Computed values

BAl4AsSb4 (#160) | r²SCAN+SOC (remark: doubtful: it includes the strain energy of another functional's geometry) | heat of formation: 0.01 eV atom⁻¹
ZrNb4VN6 (R3) | PET-OMat-S (machine-learned potential) | heat of formation: -1.17 eV atom⁻¹
AgNCO (#63) | DFT-LDA | heat of formation: 0.29 eV atom⁻¹
YInSc2Ga2N6 (Cm) | r²SCAN+SOC | heat of formation: -1.05 eV atom⁻¹
SrH2GeO2BrCl (#8) | DFT (PBEsol) | heat of formation: -1.58 eV atom⁻¹
NbPt (P4/mmm) | RPA@PBEsol (remark: doubtful: it includes the strain energy of another functional's geometry) | heat of formation: -0.70 eV atom⁻¹
InBNAs (#38) | rev-vdW-DF2 | heat of formation: -0.08 eV atom⁻¹
Pb7Si3C4 (R3m) | PET-MAD-S 1.6 (machine-learned potential) | heat of formation: 0.83 eV atom⁻¹
CGeSi4 (#44) | PET-OMAD-S (machine-learned potential) | heat of formation: 0.22 eV atom⁻¹
Ir-Pt-Cu-Al compound IrPtCu2Al4 (#156) | SOGGA | heat of formation: -0.56 eV atom⁻¹
TlSe-type KInS2 | PET-OMAD-S (machine-learned potential) | heat of formation: -0.94 eV atom⁻¹
Ru-Ni-Al compound Ru2NiAl3 (#123) | r2SCAN meta-GGA | heat of formation: -0.74 eV atom⁻¹